Computed values

Formula  Symmetry  Case  Functional  Remark  Lowest resonant phonon-scattering frequency (sharp or broad, from the scattering phase shifts) [THz]
diamond cubic Si  -  substitutional niobium dopant, q = +1, Nb displaced from the lattice site after relaxation  HSE06 (partly with r²SCAN force constants) + T-matrix  not checked against measurements; from a small supercell, whose images affect the defect strongly  3.1
rutile SnO2  -  substitutional antimony impurity at the tin site, in the q = +1 charge state  HSE06 (partly with r²SCAN force constants) + T-matrix  not checked against measurements; the defect's scattering is probably a little low; a charged defect's resonance can depend on the cell's size  7.9
4H-SiC  No. 186  substitutional yttrium impurity at the carbon site, 4H, C(k) site, q = +2, 1 unpaired e⁻, off-center Y  PBEsol (partly with r²SCAN force constants) + T-matrix  not checked against measurements; the defect's scattering is probably a little low; a charged defect's resonance can depend on the cell's size; leaves out scattering by the defect's spin or reorientation; from a small supercell, whose images affect the defect strongly  2.6
periclase (MgO)  -  substitutional antimony impurity at the magnesium site, in the q = +3 charge state  PBEsol (partly with r²SCAN force constants) + T-matrix  not checked against measurements; the defect's scattering is probably a little low; a charged defect's resonance can depend on the cell's size  4.9
diamond-cubic Ge  No. 227  substitutional niobium dopant, charge state +1, Nb relaxed off-center, resembling an interstitial–vacancy pair  PBEsol (partly with r²SCAN force constants) + T-matrix  not checked against measurements; rough, as its electronic state depends on the k-points; the host's gap nearly or wholly closes in this functional; rough, as an atom is too loosely held to be harmonic; the force constants are rough; sensitive to a small gap between the defect's levels  0.99
zinc-blende InAs  F-43m  interstitial Si, charge +2  HSE06 (partly with r²SCAN force constants) + T-matrix  not checked against measurements; the defect's scattering is probably a little low; a charged defect's resonance can depend on the cell's size  2.4
wurtzite GaN  No. 186  nickel interstitial defect, charge-neutral  PBEsol (partly with r²SCAN force constants) + T-matrix  not checked against measurements; rough, as an atom is too loosely held to be harmonic  0.087
C  Fd-3m  interstitial Fe, neutral, 2 unpaired electrons  HSE06 (partly with r²SCAN force constants) + T-matrix  not checked against measurements; leaves out scattering by the defect's spin or reorientation; from a small supercell, whose images affect the defect strongly  5.9
beta-Si3N4  P63/m  Na on Si's site, charge -3  r²SCAN + T-matrix  not checked against measurements; the defect's scattering is probably a little low; a charged defect's resonance can depend on the cell's size; this method makes the pure crystal's conductivity far too high  4.1
ZnInGaO4  No. 160  substitutional antimony impurity at the zinc site, ordered cell, defect charge +3  r²SCAN + T-matrix  not checked against measurements; the defect's scattering is probably a little low; a charged defect's resonance can depend on the cell's size; the real, disordered material conducts heat much less well  2.4